Crystal, Case, Theory, Remark, Result
the aqueous cleavage of the Zr-O bond of Zr(OH)2F-OZr(OH)3 (a cluster model of ZrO2) by HF, "3 further explicit waters, etchant at 1 mol/L, a path on which the metal first binds the new group", ωB97M-V/SMD//B3LYP-D4, "this method missed its lab check; the metal has fewer neighbors than in many solids, so may react far more easily than its film; the metal may hold too few waters; ωB97M-V's barriers on metals are below measured ones; forms with a further bridge, which can be much lower, were left out", "Gibbs energy barrier at 25 °C (largest rise from the reactants or any minimum reached first) 59.6 kJ/mol; log10 of the Eyring rate per bond in s⁻¹ (25 °C, 1 mol/L of etchant) 2.4"
the aqueous cleavage of the Si-O bond of Si(OH)F2-OSiH3 (a cluster model of SiO2) by OH⁻, "4 further explicit waters, etchant at 1 mol/L, associative path", DLPNO-CCSD(T)/CBS//B3LYP-D4 plus ωB97M-V/SMD solvation, this method missed its lab check, "Gibbs energy barrier at 25 °C (largest rise from the reactants or any minimum reached first) 65.4 kJ/mol; log10 of the Eyring rate per bond in s⁻¹ (25 °C, 1 mol/L of etchant) 1.3"
the aqueous cleavage of the Ti-N bond of Ti(NH2)3-NHTi(NH2)3 (a cluster model of a nitrogen-rich nitride of Ti) by HF with H3O⁺, "3 further explicit waters, etchant at 1 mol/L, its parts already together, a path on which the metal first binds the new group", r2SCAN-D4/SMD//B3LYP-D4, "this method missed its lab check; the metal has fewer neighbors than in many solids, so may react far more easily than its film; the metal may hold too few waters; ωB97M-V's barriers on metals are below measured ones; forms with a further bridge, which can be much lower, were left out", "Gibbs energy barrier at 25 °C (largest rise from the reactants or any minimum reached first) 43.6 kJ/mol; log10 of the Eyring rate per bond in s⁻¹ (25 °C, 1 mol/L of preassociated etchant) 5.2"
acid attack by aqueous H3O⁺ on the silicon nitride model cluster Si(OH)3-NHSiH3 with hydrolysis of its Si–N bond, "2 added explicit waters, c(etchant) = 1 mol/L, along the associative path", LC-ωPBE-D3(BJ)/SMD//B3LYP-D4, this method missed its lab check; ωB97M-V's Si-N barriers are far below those from measured etch rates, "Gibbs energy barrier at 25 °C (largest rise from the reactants or any minimum reached first) 38.0 kJ/mol; log10 of the Eyring rate per bond in s⁻¹ (25 °C, 1 mol/L of etchant) 6.1"
wet-etch reaction in which aqueous F⁻ breaks the Si-Si bond of silicon modeled as a SiF3-SiH2SiH3 cluster, "explicit solvation by 3 further H2O, 1 mol dm⁻³ etchant, associative mechanism as an alternative to the lowest route found", DLPNO-CCSD(T)/CBS//B3LYP-D4 plus ωB97M-V/SMD solvation, "this method missed its lab check; rough, as a constrained structure stands in for a saddle", Gibbs energy barrier at 25 °C (largest rise from the reactants or any minimum reached first) 90.5 kJ/mol
breaking of the Si-N bond by H2F3⁻(aq) in SiN_x modeled as the cluster SiF3-NHSiH3, "associative pathway, second alternative to the lowest one located, 3 additional explicit waters, etchant concentration 1 mol/L", r2SCAN-D4/SMD//B3LYP-D4, "this method missed its lab check; rough, as a constrained structure stands in for a saddle; ωB97M-V's Si-N barriers are far below those from measured etch rates", Gibbs energy barrier at 25 °C (largest rise from the reactants or any minimum reached first) 36.0 kJ/mol
"H3O⁺-promoted hydrolysis in water of the Ti-O bond in Ti(OSiH3)2(OH)-OSiH3, a cluster model of titanium silicate", "extra explicit H2O: 3, etchant: 1 mol/L, reaction type: hydrolysis", r2SCAN-D4/SMD//B3LYP-D4, "this method missed its lab check; the metal has fewer neighbors than in many solids, so may react far more easily than its film; the metal may hold too few waters; ωB97M-V's barriers on metals are below measured ones; forms with a further bridge, which can be much lower, were left out", "Gibbs energy barrier at 25 °C (largest rise from the reactants or any minimum reached first) 54.9 kJ/mol; log10 of the Eyring rate per bond in s⁻¹ (25 °C, 1 mol/L of etchant) 3.2"
"aqueous cleavage of the Si-H bond of Si-H at a corner of a ten-atom cage cut from silicon and capped with H, as on a (111) face (a cluster model of silicon) by water (helped by H3PO4)", "3 added explicit waters, c(etchant) = 1 mol/L, along the associative path", PBE0-D3(BJ)/SMD//B3LYP-D4, this method missed its lab check, "Gibbs energy barrier at 25 °C (largest rise from the reactants or any minimum reached first) 142.1 kJ/mol; log10 of the Eyring rate per bond in s⁻¹ (25 °C, 1 mol/L of etchant) -12.1"
the aqueous cleavage of the Si-O bond of Si(CH3)2-O in the ring Si(CH3)2O(SiH2O) (a cluster model of a low-k organosilicate) by acid hydrolysis with H3O⁺, "3 further explicit waters, etchant at 1 mol/L, associative path", ωB97M-V/C-PCM//B3LYP-D4, "this method missed its lab check; probably too high, as the hydronium must stay beside the bond", "Gibbs energy barrier at 25 °C (largest rise from the reactants or any minimum reached first) 51.9 kJ/mol; log10 of the Eyring rate per bond in s⁻¹ (25 °C, 1 mol/L of etchant) 3.7"
hydrolysis of the In–N bond in the InN cluster model In(OH)F(H2O)-NHIn(OH)2(H2O) by H2O in aqueous solution, "3 extra explicit H2O, pure water, hydrolysis reaction", LC-ωPBE-D3(BJ)/SMD//B3LYP-D4, "this method missed its lab check; the metal has fewer neighbors than in many solids, so may react far more easily than its film; the metal may hold too few waters; ωB97M-V's barriers on metals are below measured ones; forms with a further bridge, which can be much lower, were left out", "Gibbs energy barrier at 25 °C (largest rise from the reactants or any minimum reached first) 63.9 kJ/mol; log10 of the Eyring rate per bond in s⁻¹ (25 °C, in pure water) 1.6"
the aqueous cleavage of the Si-O bond of Si(OH)3-OGa(OH)2(H2O) (a cluster model of a silicate of Ga) by HF with H3O⁺, "3 further explicit waters, etchant at 1 mol/L, its parts already together, associative path", PBE0-D3(BJ)/SMD//B3LYP-D4, "this method missed its lab check; the metal has fewer neighbors than in many solids, so may react far more easily than its film; the metal may hold too few waters; forms with a further bridge, which can be much lower, were left out", "Gibbs energy barrier at 25 °C (largest rise from the reactants or any minimum reached first) 50.9 kJ/mol; log10 of the Eyring rate per bond in s⁻¹ (25 °C, 1 mol/L of preassociated etchant) 3.9"
hydrolytic breaking of the Si-Si bond by aqueous acid (H3O⁺) in silicon modeled as the cluster SiH(SiH3)F-SiH3, "microsolvated by 3 extra waters, 1 mol/L etchant, direct reaction without forming an adduct, not the most favorable path found", r2SCAN-D4/SMD//B3LYP-D4, "this method missed its lab check; probably too high, as the hydronium must stay beside the bond", Gibbs energy barrier at 25 °C (largest rise from the reactants or any minimum reached first) 154.6 kJ/mol